DFT results

ordered Hf0.8Ti0.2N (R-3m, No. 166), He interstitial by DFT (r2SCAN) (remark: in a cell of 30 atoms) -> E_bind (single He interstitial) -4.05 eV, relaxation volume of one He interstitial 7.3 Å3
Pt3Ge4 (R-3m), interstitial He by DFT (r2SCAN) -> E_bind (single He interstitial) -1.04 eV, relaxation volume of one He interstitial 6.9 Å3, Δμ_tot of the cell upon incorporation of a single He atom 0.00 Bohr magnetons
Co7Mn (Fm-3m, No. 225), He interstitial by DFT (r2SCAN) -> E_bind (single He interstitial) -4.62 eV, relaxation volume of one He interstitial 8.5 Å3, Δμ_tot of the cell upon incorporation of a single He atom 0.24 Bohr magnetons
Ba2ZnGa (P21/m), interstitial He by DFT (r2SCAN) -> E_bind (single He interstitial) -0.57 eV, relaxation volume of one He interstitial 6.2 Å3, Δμ_tot of the cell upon incorporation of a single He atom 0.04 Bohr magnetons